Simulation summary

Formula, Space group, Case, Method, Remark, Result
zincblende gallium arsenide, "F-43m, No. 216", "Sb on the Ga site, +2 charge state, 1 × 10²⁰ defects per cm³, excluding phonon scattering by free carriers", PBEsol (partly with r2SCAN force constants) + T-matrix and Boltzmann transport, "the same calculation in r2SCAN missed its lab check on dopants that give free carriers; the defect's scattering is probably a little low; the change in the bonds probably reaches beyond the atoms calculated; from a small supercell, whose images affect the defect strongly", phonon thermal conductivity degradation (T = 300 K) 22 %; defect contribution to the thermal resistivity at 300 K 7.6 m K/kW
clean copper (111) surface, -, "reaction HfCp(NMe2)3 → Hf(C5H5)(NMe2)2* + NMe2* (HfCp(NMe2)3 = (cyclopentadienyl)tris(dimethylamido)hafnium) at a full inhibitor layer of benzotriazole (bound by benzotriazole → C6H4N3* + ½ H2; 4.7 per nm²), surface cell area 1.48 nm², p = 10 Pa", transition-state theory on rev-vdW-DF2//r2SCAN+rVV10, "not checked against measurements; a surface atom is drawn up, over an unknown barrier; from a constrained structure, not a true saddle; with estimated vibrations", Arrhenius activation energy of the surface reaction starting from the adsorbed state at 250 °C 3.56 eV; log10[k(250 °C)/s⁻¹] for the adsorbed precursor state reacting -24.5; decadic logarithm of the reaction probability per incident molecule at 250 °C -39.3
Σ41 (338)[1-10] symmetric tilt grain boundary in bcc Mo, -, -, DFT (PBEsol), not checked against measurements, "work of separation, W_sep 4.98 J/m²"
gaseous CrOF2, -, name: difluorooxochromium, CCSD(T)//ωB97X-D3(BJ), not checked against measurements, vertical first electron affinity 1.64 eV; electron affinity E(optimized neutral) − E(optimized anion) 2.21 eV; vertical electron detachment energy of the anion 2.80 eV
the gas-phase reaction GeCl3(NEt2) → GeCl3 + NEt2, -, -, r2SCAN-D4//PBE0-D3(BJ), not checked against measurements, bond dissociation energy at 298 K (as an enthalpy) 263.4 kJ/mol
non-crystalline In-Zn oxide of metal composition In:Zn = 5:1, -, "O vacancy (charge +1; the missing O was bonded to 1 In and 2 Zn; nearest metals In at 1.7 Å, Zn at 2.1 Å, Zn at 2.7 Å, In at 3.6 Å and In at 3.6 Å)", HSE06 hybrid DFT, not checked against measurements; a learned potential made the glass, Eq − ½(E_(q−1) + E_(q+1)) (> 0: charge state q never stable) 0.37 eV
reaction SiF2(NH2)2(g) + e⁻ → SiF2(NH2)⁺(g) + NH2⁻(g) + e⁻, -, -, B2GP-PLYP-D3(BJ)//ωB97X-D3(BJ), not checked against measurements, thermochemical threshold Eth(0 K) 11.85 eV
clean tungsten (110) surface, -, "reaction C6H6 → C6H5* + H* (by C-H scission), surface cell area 1.13 nm², p = 10 Pa", transition-state theory on rev-vdW-DF2//r2SCAN+rVV10, this method missed its lab check on sticking probabilities; assumes that the H is carried off, "log₁₀ of the net reaction rate per surface site (s⁻¹) at 150 °C, side reactions ignored 4.3; log₁₀ of the net reaction rate per surface site (s⁻¹) at 250 °C, side reactions ignored 4.4; log₁₀ of the net reaction rate per surface site (s⁻¹) at 350 °C, side reactions ignored 4.4; log₁₀ of the net reaction rate per surface site (s⁻¹) at 450 °C, side reactions ignored 4.3"
"vacancy-compensated Ga-doped Hf0.5Zr0.5O2 (monoclinic, P21/c) with 12.5% Ga on cation sites and 3.12% vacancies on O sites", -, "fully relaxed Hf14Zr14Ga4O62 supercell, one special quasi-random structure", HSE06 on r2SCAN+rVV10 geometries, not checked against measurements, "highest occupied level relative to that of the polar Pca2_1 phase, aligned at the anions 0.02 eV; conduction-band offset relative to the polar Pca21 phase (anion-aligned) -0.07 eV"
Mo3Al, "Pm-3n, No. 223", "H interstitial, another low-energy site, H with 3 Mo and 1 Al neighbors, 1.70 Å from the nearest ideal Mo lattice position", r2SCAN meta-GGA, not checked against measurements, ZPE-uncorrected site energy measured from the r2SCAN-preferred hydrogen site (coordination of 3 Mo and 1 Al) 0.17 eV
two-atom system of uncharged Y and Ta in free space, -, "collision: head-on, energy: CM frame, electronic state: lowest found", scalar-relativistic ωB97M-V, "not checked against measurements; lacks spin-orbit coupling, which matters here", minimum approach distance at an energy of 1 eV 1.947 Å; minimum approach distance at an energy of 3 eV 1.839 Å; minimum approach distance at an energy of 10 eV 1.651 Å; minimum approach distance at an energy of 30 eV 1.438 Å; minimum approach distance at an energy of 100 eV 1.175 Å
glassy InGaZnO4, -, "In atom (neighbours O at 2.13, 2.13, 2.18, 2.21 and 2.21 Å; H at 2.44 Å; nearest metal Zn at 3.13 Å; 1.96 Å from the defect) at an O vacancy holding one H (charge 0; as H on metal; the missing O was bonded to 3 In and 1 Ga; nearest metals Ga at 1.7 Å, In at 2.0 Å, In at 2.3 Å, In at 2.5 Å and Ga at 3.4 Å)", LAK on r2SCAN geometries, not checked against measurements; a learned potential made the glass; the isotropic part lacks core polarization; this form is never the stable one in HSE06, ¹¹⁵In isotropic hyperfine coupling constant 253 MHz; ¹¹⁵In A-tensor principal value (smallest by absolute value) 247 MHz; intermediate-magnitude principal value of the ¹¹⁵In hyperfine tensor 247 MHz; principal value of A(¹¹⁵In) with the largest magnitude 265 MHz
ScSi, Cmcm, "(130) surface, outer planes as cut: Si/Sc/Sc/Si at depths of 0.0/0.4/0.8/1.2 Å, axes: 4.0 × 9.9 × 3.7 Å", rev-vdW-DF2, not checked against measurements, surface energy γ 1.86 J/m²
one In atom filling a single Ta vacancy 3.3 Å beneath the Si-terminated (10-12) facet of TaSi2, -, -, rev-vdW-DF2, -, In height above the topmost atoms of the clean surface -2.96 Å; In displacement from the ideal lattice site 0.35 Å; nearest In–Si separation 2.73 Å; nearest In–Ta separation 3.12 Å; q_Bader(In) 0.40 e; largest atomic displacement in the host lattice 0.84 Å
the reaction CF3C(O)CC(CF3)O* → CC(CF3)O* + CF3CO* on Ir(111), -, -, rev-vdW-DF2, not checked against measurements, reaction energy at infinite separation of the adsorbed species -0.19 eV
one Sb atom on free-standing pristine monolayer 1T-SnS2, -, -, r2SCAN+rVV10, not checked against measurements, "through-plane migration barrier across the sheet from the landing site 3.16 eV; Eb for penetration through the sheet, from the most stable site 3.27 eV"